Compound  Symmetry  Theory  Shear modulus [GPa]  Young's modulus [GPa]  lab value
Ti3V2Ge3  P63/mcm  PBEsol  70  183  -
AlSbTeZn  R3m, No. 160  r2SCAN  29  73  -
orthorhombic perovskite O3SrZr  Pnma, No. 62  r2SCAN  90  227  Young's modulus 170 GPa (perovskite)
TaAl2  I41/amd  r2SCAN  90  224  -